Computed values

crystal	system	theory	remark	result
the aqueous cleavage of the B-O bond of B(OH)F-OSi(OH)3 (a cluster model of borosilicate glass) by H2F3⁻	3 further explicit waters, etchant at 1 mol/L, associative path	ωB97M-V/SMD//B3LYP-D4	this method missed its lab check; no saddle was found, so a constrained structure stands in for it	electronic energy of TS2 (B–O bond cleavage and 2 H transfers) relative to separated reactants -53.8 kJ/mol
the aqueous cleavage of the Ti-O bond of Ti(OH)3-OTi(OH)3 (a cluster model of TiO2) by HF with H3O⁺	3 further explicit waters, etchant at 1 mol/L, its parts already together, a path on which the metal first binds the new group	ωB97M-V/SMD//B3LYP-D4	this method missed its lab check; no saddle was found, so a constrained structure stands in for it; includes the metal's uptake of water; the metal may hold too few waters; forms with a further bridge, which can be much lower, were left out	electronic energy ΔE of the second TS (rupture of the Ti–O bond) measured from the separated reactants -125.7 kJ/mol
the aqueous cleavage of the Si-O bond of Si(OH)2F-OSi(OH)3 (a cluster model of SiO2) by H3PO4 with H3O⁺	3 further explicit waters, etchant at 1 mol/L, its parts already together, associative path	ωB97M-V/SMD//B3LYP-D4	this method missed its lab check	ΔE(TS2, H transfer) relative to separated reactants -21.6 kJ/mol; electronic energy of the adduct intermediate IM2 with respect to the separated reactants -31.7 kJ/mol; relative electronic energy of TS3 (Si-O scission, separated reactants set to zero) -29.4 kJ/mol
aqueous oxidation of the Si-H bond of Si-H at a corner of a ten-atom cage cut from silicon and capped with H, as on a (111) face (a cluster model of silicon) by H2O2 with NH3	3 extra explicit H2O, preassociated etchant at 1 mol/L, multistep oxidation	ωB97M-V/SMD//B3LYP-D4	this method missed its lab check; probably too high, as this functional overestimates saddles with a long O-O bond	SCF energy of TS2 relative to the separated reactants, H-O bond making, Si-H and O-O bond rupture with H transfer 59.9 kJ/mol
the aqueous oxidation of the Cd-Se bond of Cd(OH)(H2O)2-SeH (a cluster model of CdSe) by H2O2	3 further explicit waters, etchant at 1 mol/L, multistep oxidation	ωB97M-V/SMD//B3LYP-D4	this method missed its lab check; probably too high, as this functional overestimates saddles with a long O-O bond; includes the metal's uptake of water; the metal may hold too few waters	ΔE(TS2) relative to separated reactants, Se-O formation with Cd-Se and O-O cleavage and H transfer 42.1 kJ/mol
acid-assisted hydrolytic rupture of the Si–Br bond in Si(SiH₃)₃–Br (a cluster mimicking halogen-etched silicon) by the H₃O⁺ ion in aqueous media	with 2 extra explicit water molecules and 1 M etchant, via an associative route	ωB97M-V/SMD//B3LYP-D4	this method missed its lab check; no saddle was found, so a constrained structure stands in for it; probably too high, as the hydronium must stay beside the bond	electronic energy ΔE of the second TS (rupture of the Si–Br bond) measured from the separated reactants 14.1 kJ/mol